{"formula": "Sc3FeAl3Ge2", "sg": "P-62m", "xc": "r2SCAN", "Fermi-level density of states [per eV per atom]": 0.16}
{"formula": "Sr2Rh", "sg": "Fm-3m", "xc": "r2SCAN", "Fermi-level density of states [per eV per atom]": 1.11}
{"formula": "Mg3ScY", "sg": "P-1", "xc": "r2SCAN", "Fermi-level density of states [per eV per atom]": 0.79}
{"formula": "Ag3RhMg4", "sg": "P4/mmm", "xc": "r2SCAN", "Fermi-level density of states [per eV per atom]": 0.28}
{"formula": "Mg4HfNb3N8", "sg": "R-3m", "xc": "r2SCAN", "Fermi-level density of states [per eV per atom]": 0.25}
{"formula": "In5Cu2La4", "sg": "P2/m", "xc": "r2SCAN", "Fermi-level density of states [per eV per atom]": 0.82}
{"formula": "LaSr2Ba3Te6", "sg": "C2/m", "xc": "r2SCAN+rVV10", "Fermi-level density of states [per eV per atom]": 0.24}
{"formula": "Bi2La3Sb", "sg": "Immm", "xc": "r2SCAN+rVV10", "Fermi-level density of states [per eV per atom]": 0.078}